Compound	System	Theory	Remark	Result
amorphous HfO<sub>2</sub> with 6.7 OH groups/nm²	surface Hf atom (bonded to 6 O, and to O of the adsorbate; 3.2 Å below the adsorbate-free surface's top heavy atom) beside intact adsorbed acetylacetone (enol), θ = 0.84 nm⁻²	HSE06 ΔSCF on r²SCAN+rVV10 geometries	its lab check passed, but had no case like this; one small patch, and a learned potential made the glass; less sure for a transition metal in a compound	XPS chemical shift of Hf 4f7/2 from the substrate component 0.34 eV
α-cristobalite SiO<sub>2</sub>(101) with 4.9 Q³ silanols/nm²	Hf atom (in CH4Cl2HfN; bonded to N and 2 Cl, and to 2 O of the surface) of the adsorbed product of the step O-HfCl3* + MeNH2 → O-HfCl2(NHMe)* + HCl (earlier: HfCl4 binds at O-H and loses Cl as HCl), θ = 0.61 nm⁻²	HSE06 ΔSCF on r²SCAN+rVV10 geometries	not checked against measurements; the product may have lower forms; less sure for a transition metal in a compound	Hf 4f7/2 core-level shift with respect to Hf bound to 4 Cl atoms in gaseous HfCl<sub>4</sub> -1.41 eV